Computed values

crystal  case  theory  remark  result
adlayer of acac on the Co/Si-terminated CoSi(100) surface  1.56 nm² cell, acac: acetylacetonate  rev-vdW-DF2  -  WF at 0.6 per nm² 4.38 eV; average Bader charge per adsorbate at a coverage of 0.6 nm⁻² -1.43 e; WF at 1.3 per nm² 4.11 eV; average Bader charge per adsorbate at a coverage of 1.3 nm⁻² -1.46 e; WF at 1.9 per nm² 3.97 eV; average Bader charge per adsorbate at a coverage of 1.9 nm⁻² -1.53 e
CH3C(CH3)NC adsorbed on Ni/Si-terminated NiSi(111) precovered with 13.0 Si per nm²  1.16 nm² cell  rev-vdW-DF2  -  q_ads (Bader) -1.89 e; adsorbate-induced work function change -0.81 eV; wavenumber of the stiffest harmonic adsorbate mode 3031 cm⁻¹
H interstitial in an amorphous In-Zn mixed oxide (In:Zn = 1:5 by moles of metal)  charge 0, H coordinated by 2 Zn (1.67 Å, 1.74 Å), nearest-neighbour O of H at 2.39 Å  r²SCAN  a learned potential made the glass  Bader charge of H -0.24 e
electron-induced dipolar dissociation of gaseous CH2SiH3 into SiH3⁺ and CH2⁻  parent molecule: silylmethyl radical  ωB97M-V//ωB97X-D3(BJ)  not checked against measurements  minimum energy thermochemically required for the reaction at 0 K 11.54 eV